{"compound": "Sr3ScIn12", "space_group": "P4/mmm, #123", "system": "neutral scandium-on-strontium antisite (ScSr) (site 2 of 2), 32-atom supercell, elemental reference states", "method": "LDA", "remark": "doubtful: it includes the strain energy of another functional's geometry", "formation energy [eV]": 0.65}
{"compound": "ordered PtSe1.2Te0.8", "space_group": "P-1, #2", "system": "neutral platinum-on-tellurium antisite (PtTe) (site 1 of 2), 30-atom supercell, elemental reference states", "method": "rVV10", "formation energy [eV]": 1.14}
{"compound": "ordered MgS0.5Te0.5", "space_group": "I-42d, #122", "system": "neutral tellurium-on-sulfur antisite (TeS), 32-atom supercell, elemental reference states", "method": "PBEsol", "formation energy [eV]": 1.34}
{"compound": "ordered Ag3In0.25Al0.75", "space_group": "P4/mmm, #123", "system": "neutral vacancy on the silver sublattice (VAg) (site 4 of 5), 32-atom supercell, elemental reference states", "method": "HSE06", "remark": "doubtful: it includes the strain energy of another functional's geometry", "formation energy [eV]": 0.67}
{"compound": "Ti2Pd5", "space_group": "P-1, #2", "system": "neutral vacancy on the palladium sublattice (VPd) (next to 9 Pd and 3 Ti), Pd-rich limit, 28-atom supercell", "method": "PBEsol", "formation energy [eV]": 1.88}
{"compound": "NaIrPb2O6", "space_group": "R3, #146", "system": "neutral lead-on-sodium antisite (PbNa), 40-atom supercell, elemental reference states", "method": "HSE06", "remark": "doubtful: it includes the strain energy of another functional's geometry", "formation energy [eV]": 1.34}
{"compound": "In3Al3P4Sb2", "space_group": "P1", "system": "neutral P vacancy (site 2 of 4), 24-atom cell, from the pure elements", "method": "optPBE-vdW", "remark": "doubtful: it includes the strain energy of another functional's geometry", "formation energy [eV]": 2.82}
{"compound": "Hf3Ti2Ge3", "space_group": "P6_3/mcm, #193", "system": "neutral interstitial germanium (Ge_i), 32-atom supercell, elemental reference states", "method": "PBEsol", "formation energy [eV]": 0.35}
{"compound": "BaZrWN4", "space_group": "P21/m", "system": "neutral W-on-Zr antisite, 28-atom cell, from the pure elements", "method": "MS-PBEl", "remark": "doubtful: it includes the strain energy of another functional's geometry", "formation energy [eV]": 5.22}
{"compound": "Hf2Nb2CN3", "space_group": "P4/mmm, #123", "system": "neutral vacancy on the niobium sublattice (VNb), 32-atom supercell, elemental reference states", "method": "MACE-MPA-0 (machine-learned potential)", "formation energy [eV]": 1.68}
{"compound": "In6N2P3Sb", "space_group": "Pm", "system": "neutral N vacancy (site 2 of 2), 24-atom cell, from the pure elements", "method": "MACE-MPA-0 (machine-learned potential)", "formation energy [eV]": 0.31}
{"compound": "ordered ZnS0.5Se0.5", "space_group": "Cm, #8", "system": "neutral vacancy on the sulfur sublattice (VS) (site 2 of 3), 36-atom supercell, elemental reference states", "method": "HSE06", "formation energy [eV]": 3.99}
{"compound": "Zr3TaC2N2", "space_group": "R-3m, #166", "system": "neutral vacancy on the nitrogen sublattice (VN), 32-atom supercell, elemental reference states", "method": "HSE06", "remark": "doubtful: it includes the strain energy of another functional's geometry", "formation energy [eV]": 3.05}
{"compound": "SrCuBiSe3", "space_group": "P-1, #2", "system": "neutral vacancy on the selenium sublattice (VSe) (5-fold site), 36-atom supercell, elemental reference states", "method": "PET-OMAD-S (machine-learned potential)", "formation energy [eV]": 2.12}
{"compound": "Sc3ZnAl3Ge2", "space_group": "P31m, #157", "system": "neutral interstitial aluminum (Al_i), 27-atom supercell, elemental reference states", "method": "HSE06", "remark": "doubtful: it includes the strain energy of another functional's geometry", "formation energy [eV]": 3.96}
{"compound": "Cd5ZnSe2Te4", "space_group": "P3m1, #156", "system": "neutral cadmium-on-zinc antisite (CdZn), 48-atom supercell, elemental reference states", "method": "PET-MAD-S 1.6 (machine-learned potential)", "formation energy [eV]": -0.03}
{"compound": "Fe3Co2Pt2Ni5", "space_group": "Pmm2, #25", "system": "neutral vacancy on the nickel sublattice (VNi) (site 2 of 5), 48-atom supercell, elemental reference states", "method": "PBEsol", "formation energy [eV]": 1.97}
{"compound": "Nb5WC2N4", "space_group": "Imm2", "system": "neutral Nb vacancy (site 3 of 3), 24-atom cell, from the pure elements", "method": "BEEF-vdW", "remark": "doubtful: it includes the strain energy of another functional's geometry", "formation energy [eV]": 4.83}
{"compound": "Sr4PbO5", "space_group": "I4", "system": "neutral Pb vacancy, 40-atom cell, from the pure elements", "method": "r2SCAN", "formation energy [eV]": 1.92}
{"compound": "Pb4Sn2Se3Te3", "space_group": "P1, #1", "system": "neutral copper in an interstitial position (Cu_i), 24-atom supercell, elemental reference states", "method": "r2SCAN+rVV10", "formation energy [eV]": 1.24}
{"compound": "Ti2NbRh3", "space_group": "P4/mmm", "system": "neutral Rh vacancy (14-fold site), 24-atom cell, from the pure elements", "method": "optB86b-vdW", "remark": "doubtful: it includes the strain energy of another functional's geometry", "formation energy [eV]": 2.26}
{"compound": "Sb2Te5", "system": "neutral vacancy on the antimony sublattice (VSb) in a sheet, Sb-rich limit, 35-atom supercell", "method": "r2SCAN", "remark": "doubtful: it includes the strain energy of another functional's geometry", "formation energy [eV]": 1.31}
{"compound": "Hf2NbC3", "space_group": "I4/mmm", "system": "neutral Hf vacancy, 30-atom cell, from the pure elements", "method": "r2SCAN", "formation energy [eV]": 7.79}
{"compound": "W3Ru3Pt2", "space_group": "Pmmm", "system": "neutral Ru-on-W antisite (next to 4 Pt, 4 Ru and 4 W), 32-atom cell, from the pure elements", "method": "r2SCAN", "formation energy [eV]": -0.07}